{"compound": "CuGeAsTe", "space_group": "R3m, No. 160", "system": "neutral As self-interstitial (As(i)), 28-atom supercell", "method": "DFT-r2SCAN", "max. displacement of host atoms [Å]": 1.209}
{"compound": "Co2NiTe6", "space_group": "P-31m, No. 162", "system": "freestanding sheet, 1 monolayer", "method": "vdW-DF", "remark": "doubtful: it includes the strain energy of another functional's geometry", "E_f [eV/atom]": 0.2}
{"compound": "TaCoAl2", "space_group": "P4/mmm", "system": "(110) surface, 10.0 Å film", "method": "DFT-HSE06", "remark": "doubtful", "magnetic moment [μ_B/atom]": 0.3}
{"compound": "GeSi3C3Sn", "space_group": "C2, No. 5", "system": "neutral missing C atom (v(C)) (site 4 of 4), 32-atom supercell", "method": "PBEsol+D3(BJ)", "computed energy gap between occupied and unoccupied states [eV]": 0.000}
{"compound": "V3Ir5", "space_group": "Amm2, No. 38", "system": "Pd incorporated on the Ir sublattice (Pd(Ir)) (site 2 of 3), substituted fraction x = 1/20", "method": "DFT-PBEsol", "substitutional energy [eV]": 0.5}
{"compound": "cubic perovskite CsEuF3", "system": "Ca incorporated on the Eu sublattice (Ca(Eu)), substituted fraction x = 1/8", "method": "DFT-HSE06", "mean density of states in a window of roughly ±0.4 eV centred on E_F [states/eV per atom]": 0.001, "net spin magnetic moment per cell [μ_B]": 49, "largest local magnetic moment (spin contribution) [μ_B]": 6.830}
{"compound": "InAl3P4", "space_group": "Cm, No. 8", "system": "(010) face, film thickness 5.9 Å", "method": "mBEEF", "remark": "doubtful: it includes the strain energy of another functional's geometry", "surface energy γ [J m⁻²]": 0.8}
{"compound": "AuGa", "space_group": "P63/mmc, No. 194", "system": "(11-20) face, film thickness 3.8 Å", "method": "DFT-HSE06", "remark": "doubtful", "electron work function [eV]": 4.7}
{"compound": "Sn3O4", "space_group": "P21/c", "system": "Mo substituting for Sn (3-fold site), 1 in 12", "method": "r2SCAN+rVV10", "substitutional energy [eV]": 2.9}
{"compound": "NbTi5Si6", "space_group": "Immm", "system": "neutral C interstitial, 24-atom cell, from the pure elements", "method": "DFT-HSE06", "remark": "doubtful: it includes the strain energy of another functional's geometry", "formation energy [eV]": 1.9}
{"compound": "Zr3TaC2", "space_group": "P-3m1", "method": "MACE-MPA-0 (machine-learned potential)", "B_0 [GPa]": 123}
{"compound": "Eu2O2S", "space_group": "P-3m1", "system": "(10-11) surface, 11.9 Å film", "method": "HISS", "remark": "doubtful", "computed energy gap [eV]": 1.1}